Simulation summary

According to r2SCAN+D3(BJ), ordered Sn0.5Ge0.5Se2 in No. 10 has a cell parameter a of 6.162 Å, a unit-cell parameter b of 3.711 Å, a cell parameter along the c axis of 6.446 Å, a ρ of 5.714 g/cm^3, a ⟨dNN⟩ of 2.602 Å and a conventional unit cell angle β of 90.10 degrees. According to r²SCAN, Bi3Se3O in P63/m has a cell parameter a of 8.693 Å and a cell parameter along the c axis of 6.109 Å. According to HSE06, Zr3TiO8 in Cmmm has a cell parameter a of 6.755 Å, a unit-cell parameter b of 6.776 Å, a cell parameter along the c axis of 6.352 Å, a ρ of 5.135 g/cm^3, a ⟨dNN⟩ of 2.019 Å and a closest atom–atom distance of 1.972 Å. At the PBEsol level, Rb substituting for Ba in BaNiO3 in P63mc (1 in 6) shows a cell parameter a of 5.612 Å, a cell parameter along the c axis of 4.792 Å, a mean dopant-site bond length (CN = 18) of 3.126 Å and an atomic volume change ΔΩ/Ω0 of 0.913 %. According to r²SCAN, BaFeTeO6 in No. 149 has a cell parameter a of 5.169 Å, a cell parameter along the c axis of 5.780 Å, a ρ of 5.175 g/cm^3, a ⟨dNN⟩ of 2.017 Å and a closest atom–atom distance of 1.930 Å. At the PBEsol level, Ag_Cd in rhombohedral UCdO4 (1 in 4) shows a cell parameter a of 3.845 Å, a cell parameter along the c axis of 17.52 Å, a mean dopant-site bond length (CN = 8) of 2.461 Å and an atomic volume change ΔΩ/Ω0 of 0.392 %. According to r2SCAN+rVV10, Ca3Mn6S2I16 in No. 8 (middle pair) has a cell parameter a of 15.81 Å, a unit-cell parameter b of 12.31 Å, a cell parameter along the c axis of 10.01 Å and a shortest S–S distance of 5.197 Å. At the r²SCAN level, Cu substituting for Ni in Sc3Ni2Ga in P4/mmm (1 in 8) shows a cell parameter a of 3.203 Å, a cell parameter along the c axis of 9.790 Å, a mean dopant-site bond length (CN = 8) of 2.771 Å and an atomic volume change ΔΩ/Ω0 of 0.680 %.